Simulation summary

[ωB97M-V//ωB97X-D3(BJ)] gas-phase oxygen transfer Ir(Me-amd)(CO) + N2O → IrO(Me-amd)(CO) + N2, Me-amd: N,N'-dimethylacetamidinate (remark: this method missed its lab check on activation energies; strong spin-orbit coupling is left out; a far lower saddle may exist): activation enthalpy at 298 K relative to the separated reactants on the triplet surface = 42.0 kJ mol⁻¹
[CCSD(T)//ωB97X-D3(BJ)] bimolecular gas-phase exchange HfH(CH3O)3 + SiH4 → HfH2(CH3O)2 + SiH3OCH3 (remark: not checked against measurements; the saddle lies below the separated products; its basis overbinds saddles with such heavy atoms, so the barrier is probably too low): 298 K activation enthalpy for the singlet channel measured from the separated-reactant asymptote = 43.8 kJ mol⁻¹
[CCSD(T)//ωB97X-D3(BJ)] bimolecular gas-phase exchange Ti(CH3)Cl3 + SiH2I2 → TiCl3I + SiH2ICH3 (remark: not checked against measurements; its basis overbinds saddles with such heavy atoms, so the barrier is probably too low): 298 K activation enthalpy for the singlet channel measured from the separated-reactant asymptote = 98.8 kJ mol⁻¹
[PBE0-D3(BJ)//ωB97X-D3(BJ)] gas-phase reaction HfCp2Cl2 + cyclo[CH2SiH2CH2SiH2] → Hf(CH2SiH2CH2SiH2(cyclo[CHCHCHCHCH]))CpCl2, second reactant: a molecular model of a carbosilane ring of two Si; surface modeled: a low-k organosilicate (remark: not checked against measurements; another of the model's groups binds in the highest saddle, which may lie too low): 298 K activation enthalpy for the singlet channel measured from the separated-reactant asymptote = 189.0 kJ mol⁻¹
[CCSD(T)//ωB97X-D3(BJ)] the gas-phase ligand exchange SiH(OCH3)3 + BH3 → SiH2(OCH3)2 + BH2OCH3 (remark: not checked against measurements): 298 K activation enthalpy for the singlet channel measured from the separated-reactant asymptote = 0.6 kJ mol⁻¹
[PBE0-D3(BJ)//ωB97X-D3(BJ)] gas-phase abstraction Sc(Me-amd)3 + H → Sc(CH3NC(CH3)NCH2)(Me-amd)2 + H2, Me-amd: N,N'-dimethylacetamidinate (remark: the same calculation in ωB97M-V missed its lab check on activation energies): doublet TS enthalpy relative to isolated reactants (T = 298 K) = -10.1 kJ mol⁻¹
[PW6B95-D3(BJ)//ωB97X-D3(BJ)] gas-phase oxidative addition Rh(EtCp)(CO) + CH3OH → RhH(CH3O)(EtCp)(CO) (remark: the same calculation in ωB97M-V missed its lab check on activation energies): 298 K activation enthalpy for the singlet channel measured from the separated-reactant asymptote = 10.5 kJ mol⁻¹